Simulation summary

r²SCAN gives copper substituting for mercury in Hg2Zn5Se7 in Imm2 (1 in 4) (remark: doubtful: the moment doesn't fit the electron count, so bands are partly filled on this k-mesh) a net spin moment of the cell of 0.664 μB and a largest spin moment on one atom of 0.202 μB.
r²SCAN predicts that lithium substituting for vanadium in α-V2O5 in Pmmn (1 in 8) has a net spin moment of the cell of 2 μB and a largest spin moment on one atom of 0.713 μB.
r²SCAN predicts that tungsten substituting for niobium in VNbO4 in Pmma (1 in 4) has a net spin moment of the cell of 7 μB and a largest spin moment on one atom of 1.419 μB.
HSE06 gives copper substituting for mercury (next to 4 Te) in Hg2ZnSTe2 in P3m1 (1 in 8) (remark: doubtful: the k-mesh, or the interpolation on it, may be too coarse) a net spin moment of the cell of 0.000 μB and a largest spin moment on one atom of 0.000 μB.
SCAN gives phosphorus substituting for oxygen (site 2 of 3) in clinoenstatite-type MgGeO3 (1 in 24) a net spin moment of the cell of 1 μB and a largest spin moment on one atom of 0.356 μB.
r²SCAN gives sulfur substituting for chlorine in BaO6Cl2 in Fdd2 (1 in 8) a net spin moment of the cell of 1 μB and a largest spin moment on one atom of 0.150 μB.
HISS predicts that phosphorus substituting for sulfur (site 6 of 8) in Ta2WVS8 in P3m1 (1 in 24) has a net spin moment of the cell of 8.888 μB and a largest spin moment on one atom of 1.195 μB.
r²SCAN gives neutral antisite magnesium on the selenium sublattice (site 2 of 2) in MgZn5Se2Te4 in P3m1 (36-atom cell) (remark: doubtful: the moment doesn't fit the electron count, so bands are partly filled on this k-mesh) a net spin moment of the cell of 1.778 μB and a largest spin moment on one atom of 0.153 μB.
r²SCAN gives selenium substituting for iodine (site 1 of 2) in RbKSr2I6 in R3 (1 in 18) a net spin moment of the cell of 1 μB and a largest spin moment on one atom of 0.755 μB.
PBEsol predicts that cesium substituting for barium (4-fold site) in palmierite-type Ba3Nb2O8 (1 in 6) has a net spin moment of the cell of 1 μB and a largest spin moment on one atom of 0.095 μB.
r²SCAN predicts that bismuth substituting for ruthenium in 6H-perovskite Ba3CaRu2O9 (1 in 4) (remark: not the ground state) has a net spin moment of the cell of 7 μB and a largest spin moment on one atom of 1.643 μB.
PBEsol+SOC gives a neutral Sb vacancy in ScSbO4 in P21/c (24-atom cell) (remark: doubtful: the moment doesn't fit the electron count, so bands are partly filled on this k-mesh) a net spin moment of the cell of 3.815 μB, a largest spin moment on one atom of 0.916 μB and a largest orbital moment on one atom, in size of 0.007 μB.
LDA predicts that a neutral I vacancy (site 3 of 3) in Na4LiI5 in R-3m (30-atom cell) (remark: doubtful: the moment doesn't fit the electron count, so bands are partly filled on this k-mesh) has a net spin moment of the cell of 0.875 μB and a largest spin moment on one atom of 0.014 μB.
MVS predicts that lead substituting for antimony in stibioclaudetite (SbAsO3) (1 in 8) has a net spin moment of the cell of 1.034 μB and a largest spin moment on one atom of 0.220 μB.
r²SCAN predicts that a neutral In vacancy in Rb2LiInF6 in Fm-3m (40-atom cell) has a net spin moment of the cell of 3 μB and a largest spin moment on one atom of 0.378 μB.
PBEsol+SOC predicts that iridium substituting for silicon in Ni2SiO4 spinel (1 in 4) (remark: doubtful: the moment doesn't fit the electron count, so bands are partly filled on this k-mesh) has a net spin moment of the cell of 13.4 μB, a largest spin moment on one atom of 1.433 μB and a largest orbital moment on one atom, in size of 0.292 μB.
vdW-DF2 gives a neutral Zn interstitial in ZnVF5 in C2/c (28-atom cell) a net spin moment of the cell of 10 μB and a largest spin moment on one atom of 2.347 μB.
AM05 gives sulfur substituting for arsenic (site 1 of 4) in Ga2Al2B3As7 in I-4m2 (7.14% S) (remark: doubtful: the moment doesn't fit the electron count, so bands are partly filled on this k-mesh) a net spin moment of the cell of 0.607 μB and a largest spin moment on one atom of 0.155 μB.
r²SCAN predicts that a neutral In vacancy (site 2 of 2) in ScIn2N3 in P3m1 (24-atom cell) has a net spin moment of the cell of 3 μB and a largest spin moment on one atom of 0.528 μB.
PBEsol gives lanthanum substituting for titanium in rutile TiO2 in P42/mnm (25% La) a net spin moment of the cell of 1 μB and a largest spin moment on one atom of 0.520 μB.
SOGGA11 predicts that O substituting for F (site 1 of 3) in CaCuF5 in C2/c (5% O) (remark: not the ground state; doubtful: the moment doesn't fit the electron count, so bands are partly filled on this k-mesh) has a net spin moment of the cell of 6.497 μB and a largest spin moment on one atom of 0.871 μB.
r2SCAN+rVV10 gives Sb substituting for Mg in Mg2SiO4 in Fd-3m (1 in 16) a net spin moment of the cell of 1 μB and a largest spin moment on one atom of 0.188 μB.
LDA gives lead substituting for indium in AgCd2InS4 in I-42m (1 in 5) (remark: doubtful: the moment doesn't fit the electron count, so bands are partly filled on this k-mesh) a net spin moment of the cell of 0.750 μB and a largest spin moment on one atom of 0.139 μB.
r2SCAN+rVV10 predicts that cobalt substituting for chromium in TlCrO2Cl2 in Pmm2 (1 in 4) has a net spin moment of the cell of 11 μB and a largest spin moment on one atom of 2.510 μB.